The reaction O-H* + HfCp(NMe2)3 → O-Hf(C5H5)(NMe2)2* + HNMe2 (HfCp(NMe2)3 = (cyclopentadienyl)tris(dimethylamido)hafnium) at a full inhibitor layer of acetic acid (bound by AcOH + OH* → C2H3O2* + H2O; 3.4 per nm²) on amorphous SiO$_2$ surface bearing 4.1 OH groups per nm² (surface cell area 1.45 nm²) was studied in HSE06-D3(BJ)//r²SCAN+rVV10 (remark: not checked against measurements; an unconfirmed saddle; one patch of a glass that a learned potential made; the slab has a lower form), where its E$_{TS}$ − E(separated reactants) equals 0.02 eV, its activation barrier relative to the adsorbed state equals 0.83 eV and its TS energy on the inhibited surface relative to that on the uninhibited surface, each at its best site equals 1.68 eV.